Simulation summary

HSE run on argutite (germanium dioxide), K interstitial migration, path: the lowest for long-range travel along one line, charge +1 (remark: not checked against measurements) finished: lowest principal value of the migration dipole tensor, P_saddle − ⟨P_ground⟩ with the ground state averaged over its orientations (positive when it dilates the lattice) = -0.2 eV, intermediate principal value of the saddle-point elastic dipole tensor relative to the orientation-averaged ground state (positive = expansive) = 1.9 eV, ΔP_max, largest principal elastic dipole of the transition state after subtracting the orientation-averaged ground-state dipole (positive for dilatation of the crystal) = 3.6 eV